Calculated properties

At the DFT (LDA) level, a neutral W vacancy in WMoS4 (R3m) (24-atom cell) shows a largest atomic spin magnetic moment of 0.000 μ_B.

According to DFT-PBE, a (0001)-oriented film of Ag (ca. 14 Å thick, outermost silver exchanged for nickel) (remark: doubtful) has a largest atomic spin magnetic moment of 0.680 μ_B.

According to DFT-r2SCAN, the EuCd₂As₂(0001) surface (#164) (21.3 Å thin film) has a largest atomic spin magnetic moment of 6.835 μ_B.

At the DFT-PBEsol level, Eu4ClF7 (P-43m) shows a largest atomic spin magnetic moment of 6.668 μ_B and an excess enthalpy over a mechanical mixture of Fm-3m EuF₂ and Fm-3m EuCl₂ of 72.50 meV per atom.

At the DFT-r2SCAN level, TaNb₂Co₈Ni (#25) shows a largest atomic spin magnetic moment of 1.025 μ_B.

At the DFT-PBEsol level, the LiFe₆Ge₄(0001) surface (#166) (19.2 Å thin film) shows a largest atomic spin magnetic moment of 1.995 μ_B.

According to DFT-PBEsol, the (11-20) surface of Rb2LiFeF6 (P-3m1) (9.1 Å film) has a largest atomic spin magnetic moment of 4.090 μ_B.

At the DFT-PBEsol level, a neutral Si vacancy (next to 3 N and 1 O) in BaSi6N8O (Imm2) (32-atom cell) (remark: doubtful: two programs disagree under PBEsol) shows a largest atomic spin magnetic moment of 0.571 μ_B.